First-principles data

We ran DFT (PBE) on Pb$_3$ZrTi$_2$O$_9$ (space group P4mm) and found that its Debye temperature Θ$_D$ from the average sound velocity is 282.7 K.
We ran DFT (PBEsol) on perovskite SrCrO$_3$ and found that its Debye temperature Θ$_D$ from the average sound velocity is 662.6 K.
When HfWN$_2$ (space group P-6m2) is calculated with DFT (PBE), the Debye temperature Θ$_D$ from the average sound velocity is 480.7 K.
When Ga$_3$As$_2$Sb (space group Imm2) is calculated with DFT (PBEsol), the Debye temperature Θ$_D$ from the average sound velocity is 300.6 K.
We ran DFT (PBE) on YInN$_2$ (space group P4/nmm) and found that its Debye temperature Θ$_D$ from the average sound velocity is 517.7 K.
When Na$_2$MgF$_4$ (space group I4/mmm) is calculated with DFT (PBEsol), the Debye temperature Θ$_D$ from the average sound velocity is 490.5 K.
When Y$_2$Ge$_2$O$_7$ (space group C2/m) is calculated with DFT (PBEsol), the Debye temperature Θ$_D$ from the average sound velocity is 439.0 K.
We ran GFN1-xTB (tight binding) on Ga$_5$AlNAs$_5$ (space group Pm) and found that its Debye temperature Θ$_D$ from the average sound velocity is 295.2 K.
When omega-Ti is calculated with GFN1-xTB (tight binding), the Debye temperature Θ$_D$ from the average sound velocity is 389.4 K. Measurements on Ti (hcp, P63/mmc) find a Debye temperature of 426 K (0 K, calorimetric).
We ran DFT (PBEsol) on TiSiO4 (space group Cmmm) (on the lattice of GeSiO4) and found that its Debye temperature Θ$_D$ from the average sound velocity is 848.4 K.
We ran DFT (PBEsol) on CdBe$_5$Se$_6$ (space group P3m1) and found that its Debye temperature Θ$_D$ from the average sound velocity is 365.9 K.
We ran DFT (PBEsol) on ScAlO3 (space group Cm) and found that its Debye temperature Θ$_D$ from the average sound velocity is 675.6 K.
When GaAl3 (space group Cmmm) is calculated with WC, the Debye temperature Θ$_D$ from the average sound velocity is 318.1 K.
When NaO$_3$Cl (space group P2$_1$/m) is calculated with DFT (PBEsol), the Debye temperature Θ$_D$ from the average sound velocity is 228.7 K. As measured, NaO3Cl (cubic, P213) has a Debye temperature of 322.3 K (298 K, from elastic constants, Hill average, from room-temperature elastic constants, ultrasonic pulse).
We ran DFT (PBEsol) on ScInAl$_2$O$_6$ (space group R3) and found that its Debye temperature Θ$_D$ from the average sound velocity is 682.0 K.
When In5P3As2 (space group I-4m2) is calculated with DFT (PBEsol), the Debye temperature Θ$_D$ from the average sound velocity is 268.4 K.
When NaZn$_2$ (space group P6/mmm) is calculated with revPBE, the Debye temperature Θ$_D$ from the average sound velocity is 285.5 K.
When SnSi$_7$C$_8$ (space group Pm) is calculated with PET-MAD-S 1.6 (machine-learned potential), the Debye temperature Θ$_D$ from the average sound velocity is 948.0 K.
When SnGe$_3$Si$_2$N$_8$ (space group Pm) is calculated with SevenNet-l3i5 (machine-learned potential), the Debye temperature Θ$_D$ from the average sound velocity is 542.7 K.
We ran DFT (LDA) on InNaO (space group P4/mmm) and found that its Debye temperature Θ$_D$ from the average sound velocity is 373.1 K.
We ran PBE+D3(BJ) on ZrTe$_2$ (space group P-3m1) and found that its Debye temperature Θ$_D$ from the average sound velocity is 209.8 K.
When CsCl-type FeAl is calculated with DFT (PBEsol), the Debye temperature Θ$_D$ from the average sound velocity is 624.0 K.
We ran DFT (PBE) on ScBiGa2O6 (space group R3) and found that its Debye temperature Θ$_D$ from the average sound velocity is 427.4 K.
We ran MACE-MPA-0 (machine-learned potential) on NbMo (space group Pm-3m) and found that its Debye temperature Θ$_D$ from the average sound velocity is 361.4 K. In the lab, Nb0.5Mo0.5 (alloy, bcc, Im-3m) shows a Debye temperature of 380 K (calorimetric).